Computed values

cubic Pt (space group Fm-3m, No. 225), isolated 1.13 nm thick (111) slab, 5 atomic layers, with 7.5 Cl atoms/nm² adsorbed in an ordered layer on the top face
functional: r2SCAN on rescaled PBEsol geometries
density of states at the Fermi level (per atom of the conductor): 2.10 states/(eV atom)

cubic Al (space group Fm-3m, No. 225), random substitution of aluminum by antimony, 2.9 per 100 lattice sites
functional: DFT-PBEsol
density of states at the Fermi level: 0.41 states/(eV atom)